LuAl₃ [#221], V_Lu-Oᵢ
functional: RPBE
remark: not checked against measurements
E_f − E_f,min for O sites, Al-rich limit bounded by zero native defect formation energy: 0.00 eV
E_f − E_f,min for O sites, Lu-rich limit bounded by zero native defect formation energy: 2.29 eV
relative formation energy of O (most stable site = 0) at chemical potentials midway between the two limits: 1.05 eV

Mo₃Al₈ [#12], V_Al-Oᵢ, V_Al(4i) whose nearest Al neighbor lies at 2.65 Å, β = 101°
functional: DFT (r2SCAN)
remark: not checked against measurements
E_f − E_f,min for O sites, Al-rich limit bounded by zero native defect formation energy: 3.09 eV
E_f − E_f,min for O sites, Mo-rich limit bounded by zero native defect formation energy: 0.54 eV
relative formation energy of O (most stable site = 0) at chemical potentials midway between the two limits: 1.19 eV

Pt₂Si (diplatinum silicide) [#139], V_Si-Oᵢ, in a hole beside the vacant site
functional: DFT (r2SCAN)
remark: not checked against measurements
E_f − E_f,min for O sites, Pt-rich limit bounded by zero native defect formation energy: 0.00 eV
E_f − E_f,min for O sites, Si-rich limit bounded by zero native defect formation energy: 4.54 eV
relative formation energy of O (most stable site = 0) at chemical potentials midway between the two limits: 2.26 eV

PdSi (palladium monosilicide) [#62], Oᵢ defect
functional: RPBE
remark: not checked against measurements
E_f − E_f,min for O sites, Pd-rich limit bounded by zero native defect formation energy: 0.67 eV
relative formation energy of O (most stable site = 0) at chemical potentials midway between the two limits: 1.01 eV